{"formula": "reaction Cu(acac)2* → Cu(CH3C(O)CHC(CH2)O)(acac)* + H* on Al-terminated θ-CuAl2(001) precovered with 1.6 CH3CH(CH2)CH3 per nm²", "case": "1.83 nm² cell, acac: acetylacetonate", "xc": "harmonic transition-state theory on optB88-vdW//rev-vdW-DF2", "remark": "the same calculation in rev-vdW-DF2 missed its lab check on clean surfaces' barriers; the surface itself rearranges; counts from the reactant's rearranged layer; may be too fast, as any rise to the separated fragments isn't counted", "log10 of the reaction probability per collision from the gas (300 °C, if the layer doesn't block it)": 0.0}
{"formula": "Sr- and Nb-codoped o-ZrO2 (Pca2₁), Sr at 6.25% and Nb at 12.5% of the cation sublattice", "case": "stress-free, one Zr26Nb4Sr2O64 SQS, monodomain, 1 = long axis, 3 = polarization direction with fluorite as the nonpolar reference", "xc": "r2SCAN+rVV10", "clamped-ion piezoelectric constant e33 [C/m²]": 0.62, "internal-strain part of the piezoelectric constant e33 [C/m²]": -2.08, "clamped-ion elastic constant C33 [GPa]": 422}
{"formula": "epi-Si0.75Ge0.25 on (001) Si with no strain relaxation", "case": "Ge atom (bonded to 4 Si at 2.41 to 2.62 Å; 3.5 Å from the defect's centre; 6.4 Å into the Si0.75Ge0.25 from the other interface) at a Ge vacancy (charge -2; 7.6 Å into the Si0.75Ge0.25 from the interface) in a stack", "xc": "PBEsol ΔSCF on HSE06 geometries", "remark": "atoms' shifts narrowly missed their lab check; one small model of the interface", "core-level Ge 2p binding-energy shift (relative to the same atom without the defect) [eV]": -0.75, "initial-state part of the Ge 2p shift (relative to the same atom without the defect) [eV]": -0.66, "final-state (screening) part of the Ge 2p shift (relative to the same atom without the defect) [eV]": -0.09}
{"formula": "a-InZnO (In:Zn = 1:2)", "case": "Zn atom (with a share of the trapped electrons; neighbours O at 1.88 and 1.95 Å; nearest metal Zn at 2.44 Å; 2.88 Å from the defect) at an O vacancy holding one H (charge -1; as H on metal; the missing O was bonded to 4 Zn; nearest metals Zn at 1.8 Å, Zn at 1.8 Å, Zn at 2.0 Å, Zn at 2.1 Å and Zn at 2.9 Å)", "xc": "r2SCAN", "remark": "not checked against measurements; a learned potential made the glass; it may ionize in a larger cell; metals trap two of the electrons, and in HSE06 such forms are almost never as stable as charge +1; without the cell's charged background, about 0.2 eV higher per unit of positive charge; with the core hole its sign may differ", "initial-state Zn 1s binding-energy shift (relative to its element's mean in the defect-free film) [eV]": 1.11, "initial-state Zn 1s binding-energy shift (relative to the same atom without the defect) [eV]": 1.25}
{"formula": "Ru", "sg": "#225", "case": "stretched along [111] with all other stress components relaxed to a constant 2 GPa hydrostatic tension, stress and strain in excess of their hydrostatic values", "xc": "PBEsol", "true tensile stress (at 1% tensile strain) [GPa]": 5.97, "true tensile stress (at 2.5% tensile strain) [GPa]": 14.3}
{"formula": "lone NO molecule on free-standing monolayer 1H-MoS2 with one Mo and its full shell of six S neighbours removed", "case": "chemisorbed in dissociated form", "xc": "RPBE-D3(0) on r2SCAN+rVV10 geometries", "remark": "one such state, which may not be the lowest", "net spin moment [μB]": 1}
{"formula": "the reaction RhCp(CO)2* → Rh(cyclo[CCHCHCHCH])(CO)2* + H* on Rh(211) precovered with 1.7 (Cp) per nm²", "case": "1.78 nm² cell", "xc": "harmonic transition-state theory on RPBE//rev-vdW-DF2", "remark": "the layer rearranges into a higher form than its reference, and a lower one may exist; the search may have missed a lower arrangement of the layer; the barrier may be too low, as DFT didn't follow the whole path; DFT didn't follow the whole path; the saddle is mainly another motion than the bond's breaking; may be too fast, as any rise to the separated fragments isn't counted", "log10 of the reaction probability per collision from the gas (300 °C, if the layer doesn't block it)": -0.7}
{"formula": "ordered Hf0.5Zr0.5O2", "sg": "#7", "case": "Y-on-Hf substitution adjacent to a H interstitial defect, polar orthorhombic phase, Hf and Zr in alternate (001) planes, charge -1, spin 1/2, about C1 symmetry, nucleus: Zr with 7 O at 2.10 to 2.30 Å and 1 H at 2.57 Å, with the most spin", "xc": "HSE06", "remark": "not checked against measurements; this charge is never the stable one", "quadrupole coupling eQVzz/h of ⁹¹Zr [MHz]": 32.1, "field-gradient asymmetry η": 0.45}